Computed values

ZrO2:(Al,F) in the polar Pca2₁ phase, 3.12% cation-site Al and 1.56% anion-site F, σ = 0, Zr31AlO63F SQS (one configuration), monodomain, direction 1 = longest axis, direction 3 = +P defined from the fluorite structure | hybrid DFT (HSE06) (remark: not checked against measurements) | piezoelectric constant e33 -1.41 C m⁻² | piezoelectric constant e31 -2.24 C m⁻² | piezoelectric constant e32 -1.83 C m⁻² | piezoelectric constant e15 -0.41 C m⁻² | piezoelectric constant e24 0.61 C m⁻²
amorphous In-Ga-Zn oxide (In:Ga:Zn = 2:2:1), O atom (bonded to 4 In at 2.09 to 2.39 Å), defect-free, quenched sample 7 | DFT (r2SCAN) (remark: such values missed their lab check; a learned potential made the glass) | ¹⁷O quadrupole coupling constant (C_Q) -1.08 MHz | EFG asymmetry parameter η 0.23
F_i at the asymmetric 70° GB (10 -6 -4 1)/(8 -6 -2 -9), hcp Ru, rank 1 among 79 sites, lowest MLIP energy first, solute density 0.99 nm⁻² | LAK + Landauer transport (remark: the same calculation in r2SCAN missed its lab check on pure metals' clean boundaries; the solute changed the boundary's structure) | excess specific resistance relative to the clean boundary 0.006 fΩ m² | specific resistance (resistance × area) 0.771 fΩ m² | average probability that an electron coming from the (10 -6 -4 1) grain is reflected 52.0 % | average probability that an electron coming from the (8 -6 -2 -9) grain is reflected 57.8 % | Landauer conductance per unit area 0.7123 ×10¹⁵ S/m²
diffusion of the Ir vacancy along the Σ3 (111)[1-10] symmetric tilt grain boundary in CsCl-type IrAl | RPBE (remark: not checked against measurements) | diffusion barrier along [1-10] 1.76 eV | diffusion barrier along [11-2] 1.76 eV | lowest activation energy for migration along the boundary minus that in the bulk -2.48 eV | migration barrier in the easiest direction minus the bulk's, plus the segregation energy -1.40 eV
isolated neutral Cl–Ta atom pair, lowest potential curve found, separated-atom asymptote set to zero | scalar-relativistic Hartree-Fock (remark: not checked against measurements) | E_int at R = 0.7 Å 548.6 eV | E_int at R = 0.8 Å 339.3 eV | E_int at R = 0.9 Å 213.0 eV
gas-phase bond fission of SiH3O yielding SiH3 + O, parent molecule: siloxy radical | PBE0-D3(BJ)//ωB97X-D3(BJ) (remark: not checked against measurements) | 0 K bond dissociation energy 4.48 eV
hydroxylated monoclinic ZrO2(-111), with 4.5 bridging OH per nm², reaction O-H* + MoO2Cl2 → O-MoO2Cl* + HCl, 1.33 nm² cell | r2SCAN+rVV10 (remark: the saddle covers only part of the step) | d_TS(H–Cl) of the bond formed in the reaction 2.21 Å | d_TS(Mo–O) of the bond formed in the reaction 2.03 Å | d_TS(O–H) of the bond cleaved in the reaction 0.98 Å | d_TS(Mo–Cl) of the bond cleaved in the reaction 3.49 Å | lower bound on the imaginary frequency of the transition state 82 1/cm | ZPE(TS) − ZPE(separated reactants) 0.03 eV
gaseous Ti(SH), name: (sulfanyl)titanium | B2GP-PLYP-D3(BJ)//ωB97X-D3(BJ) (remark: not checked against measurements; not a one-electron transition, so may not be a spectrum's first strong band) | vertical ionisation energy (VIE) 6.65 eV
gaseous WO2Br, name: bromodioxotungsten | CCSD(T)//ωB97X-D3(BJ) (remark: not checked against measurements) | vertical ionisation energy (VIE) 9.75 eV | AIE 9.28 eV | EA_vert 2.40 eV | adiabatic electron affinity EA_ad 2.62 eV | negative-ion vertical detachment energy 2.66 eV
cleavage of the Si–O bond in Si(OSiH3)2(CH3)-OSiH3, a molecular model of low-k organosilicate glass, by the H2F3⁻ ion in water, associative attack at 1 molar etchant, with 3 more water molecules included explicitly | LC-ωPBE-D3(BJ)/SMD//B3LYP-D4 (remark: this method missed its lab check) | Gibbs energy of activation at 25 °C taken as the largest increase from the reactants or any preceding minimum 78.1 kJ mol⁻¹ | decadic logarithm of the Eyring–Polanyi rate per bond in s⁻¹ at 25 °C with etchant at 1 mol dm⁻³ -0.9
initially bare Ni(100), after adsorbing 8.3 N per nm², reaction NH3(g) → N(surface) + 3/2 H2(g), 0.96 nm² cell | RPBE//r2SCAN+rVV10 (remark: r2SCAN+rVV10 missed its lab check; its electronic state is in doubt) | mean energy change of the reaction on going from zero to this coverage 0.45 eV
the gas-phase dissociative electron attachment e⁻ + SiCl3(acac) → SiCl3 + acac⁻, acac: acetylacetonato | ωB97M-V//ωB97X-D3(BJ) (remark: not checked against measurements) | reaction threshold energy from thermochemistry at 0 K 1.51 eV
monoclinic HfO2 in P21/c, Cr on Hf's site | DD-RSH-CAM (remark: this method missed its lab check on levels) | no-phonon line energy for hole trapping by the defect in charge state -2 5.08 eV | Franck–Condon relaxation energy on hole trapping by the -2 charge state 2.28 eV | average phonon energy for hole capture in charge state -2 49 meV | lower limit of the Huang-Rhys parameter for hole capture at q = -2 46.6 | classical barrier for nonradiative hole capture in charge state -2 0.86 eV | photoluminescence peak energy for radiative recombination of a valence-band hole with the defect in charge state -2 2.81 eV
4H-silicon carbide in P6_3mc, #186, defect pair of Cl replacing C and O in an interstitial position, global-minimum configuration found for each charge state | hybrid DFT (HSE06) (remark: its two charges lie on unlike sites or axes; not checked against measurements) | (+3/+1) defect level above the top of the valence band 0.59 eV | pressure coefficient of the (+3/+1) transition level relative to the valence band maximum -6 meV/GPa | pressure coefficient of E_C − ε(+3/+1) 8 meV/GPa
amorphous In-Ga-Zn oxide (In:Ga:Zn = 1:1:2), O atom (bonded to 1 In, 1 Ga and 1 Zn; 2.66 Å from the defect) at an O vacancy holding one H (charge -1; as H on metal; the missing O was bonded to 2 In and 2 Zn; nearest metals In at 1.7 Å, Zn at 1.9 Å, Zn at 2.0 Å, Zn at 2.6 Å and Zn at 3.3 Å) | DFT (r2SCAN) (remark: such values missed their lab check; a learned potential made the glass; it may ionize in a larger cell; metals trap two of the electrons, and in HSE06 such forms are almost never as stable as charge +1; includes a lasting rearrangement of the glass) | ¹⁷O quadrupole coupling constant (C_Q) 4.82 MHz | EFG asymmetry parameter η 0.18
strontium copper oxide Sr2Cu2O5 in Pbam, #55, DFT-r2SCAN optimised structure, c_0 < a_0 < b_0 | r2SCAN+SOC + Boltzmann transport with a constant relaxation time (remark: the same calculation in r2SCAN missed its lab check on Hall coefficients for a constant mean free path; it has a gap, or nearly one, in some functional, so may be no metal; the mean Hall coefficient's sign depends on the scattering that is assumed; so anisotropic that a polycrystal's value can lie far from the mean) | ordinary Hall coefficient for B ∥ a and ω_cτ ≪ 1 at 295 K (R_H < 0 for electrons) -35.8 ×10⁻¹⁰ m³/C | ordinary Hall coefficient for B ∥ b and ω_cτ ≪ 1 at 295 K (R_H < 0 for electrons) -20.4 ×10⁻¹⁰ m³/C | ordinary weak-field Hall coefficient at 295 K with the field along the c axis (negative for electron-like carriers) 34.1 ×10⁻¹⁰ m³/C | ordinary R_H at 295 K (low-field limit, directional average, negative if electron-like) -7.36 ×10⁻¹⁰ m³/C
V_O with 2 added H near the a-Al2O3/a-InGa3Zn2O8 interface, 4.9 angstroms inside the InGa3Zn2O8 (amorphous) from interface 1 | hybrid DFT (HSE06) (remark: one site in one model; a lower structure may be missing; the passivant doesn't stay bonded at the defect; a nearby site is lower; a lower state of another sort isn't counted; includes a wider rearrangement of the stack; an unsure charge correction; not checked against measurements) | E_bind(2 H) referenced to free atoms, positive for binding, at E_F = E_V of a-InGa3Zn2O8 10.92 eV | total detachment energy of 2 H to free atoms, Fermi level at midgap of amorphous InGa3Zn2O8 8.06 eV
a-Si3N4 slab terminated by NH2 (4.3 nm⁻²) and NH (4.3 nm⁻²), inhibitor layer of acetylacetone (enol) (bound by Hacac + NH2* → C5H7O2* + NH3), 1.16 nm² supercell, coverage of 0.9 molecules/nm² | r2SCAN+rVV10 (remark: one patch of a glass that a learned potential made; the slab has a lower form; this layer may not form) | mean O–Si bond distance between adsorbate and surface 1.70 Å | mean charge of a molecule's largest adsorbed fragment from Bader analysis -0.89 e | supercell dipole moment change from the uninhibited surface, positive when the positive end points to the vacuum -0.04 e Å
gas-phase dissociation SnMe(NH2) → SnMe + NH2 | B2GP-PLYP-D3(BJ)//ωB97X-D3(BJ) (remark: not checked against measurements) | 0 K bond dissociation energy 3.24 eV
adlayer of TiCp on Si-terminated C49-TiSi2(021) (axes a < c < b), lateral cell area: 1.9 nm² | rev-vdW-DF2 | work function of the adsorbate-covered surface at 3.7 per nm² 3.70 eV | q_Bader per adsorbate (average, 3.7 nm⁻²) 0.62 e | work function of the adsorbate-covered surface at 4.2 per nm² 3.54 eV | q_Bader per adsorbate (average, 4.2 nm⁻²) 0.59 e
a-SiO2 with a surface OH coverage of 4.1 per nm², bis(cyclopentadienyl)ruthenium adsorbed on a full inhibitor layer of trimethoxy(propyl)silane (bound by Si(nPr)(OMe)3 + H* → SiC5H13O2* + CH4O; 2.8 per nm²), less one molecule per cell,, in-plane cell area 1.45 nm², pressure of the gas 10 Pa | transition-state theory on r2SCAN+rVV10 (remark: not checked against measurements; one patch of a glass that a learned potential made; the slab has a lower form; with estimated vibrations) | log10 of the equilibrium fractional coverage by the intact molecule at 250 °C, ignoring reactions -6.2
dissociative ionization of gas-phase CH2FO by electron impact to give HCOF⁺ + H + 2e⁻, parent molecule: fluoromethoxy radical | r2SCAN-D4//ωB97X-D3(BJ) (remark: not checked against measurements) | reaction threshold energy from thermochemistry at 0 K 12.66 eV
gaseous IrCl3⁻, doublet, anion of: iridium trichloride | PBE0-D3(BJ)//ωB97X-D3(BJ) (remark: a ground state's spin is unsure) | ΔE_elec (quartet − doublet) 0.10 eV
amorphous InGaZnO4 (cooled at 270 K/ps), O atom (bonded to 2 In and 1 Zn; 3.08 Å from the defect) at an O vacancy holding one H (charge +1; as H on metal; the missing O was bonded to 2 In and 1 Ga; nearest metals Ga at 1.5 Å, In at 2.2 Å, In at 2.7 Å, Ga at 3.5 Å and Ga at 3.6 Å) | DFT (r2SCAN) (remark: not checked against measurements; a learned potential made the glass; without the cell's charged background, about 0.2 eV higher per unit of positive charge; with the core hole its sign may differ) | ΔE_B(O 1s, initial state) with respect to the pristine-film O average -0.40 eV | O 1s BE shift (initial state only, same atom, defective minus pristine) -0.02 eV